{"formula": "rhombohedral magnesium germanium nitride", "sg": "R-3m", "case": "(0001) biaxial strain, ε = +1.5%", "xc": "PBEsol on HSE06 bands with spin–orbit coupling", "isotropically averaged electron mobility μe at 300 K [cm²/Vs]": 344.4, "average electron mobility in the strained plane at 300 K [cm²/Vs]": 390.7, "electron mobility perpendicular to the strained plane at 300 K [cm²/Vs]": 251.8}
{"formula": "CsCl-type PdCa", "xc": "r²SCAN", "mean atomic volume [Å³ per atom]": 21.5}